Simulation summary

crystal, space group, case, method, calculated energy gap [eV], expt.
rhombohedral Zr8TaV15O56, "R3, No. 146", -, HSE06 hybrid DFT, 4.1, -
zinc-blende carborundum, -, start: r²SCAN, GW (G0W0@r2SCAN), 2.6, "band gap 2.2 eV (3C, 298 K)"